Calculated properties

PBE+D3(BJ) gives Ti3F6Br4Cl2 (C2/m) (remark: doubtful: the cell and its end members may not have kept one structure) an energy of mixing from TiF2Cl2 and TiF2Br2 in the Cmmm structure of 0.244 meV/atom. PW91 gives Ti3F6Br5Cl (C2) (remark: doubtful: it includes the strain energy of another functional's geometry) an energy of mixing from TiF2Cl2 and TiF2Br2 in the Cmmm structure of -0.021 meV/atom.